DFT results

| Formula | Symmetry | System | Theory | Result |
|---|---|---|---|---|
| 1T-VTe2 | - | - | LDA | DOS within ~0.2 eV of EF 0.897 states/eV per atom; Fermi velocity averaged over the Fermi surface 2.900 10⁵ m/s; largest on-site spin moment 0.000 μB; spin polarisation in the vicinity of the Fermi level 1.24 % |
| AlB2-type YB2 | P6/mmm | (11-20) surface, 8.2 Å film | optB88-vdW | DOS within ~0.2 eV of EF 0.375 states/eV per atom |
| Ti2InC MAX phase | - | (11-20) slab, 6.2 Å thick | GGA-PBEsol | DOS within ~0.2 eV of EF 0.860 states/eV per atom |
| ordered Si0.5Sn0.5 | P63/mmc | (11-20) slab, 7.6 Å thick | GGA-PBE | DOS within ~0.2 eV of EF 0.527 states/eV per atom |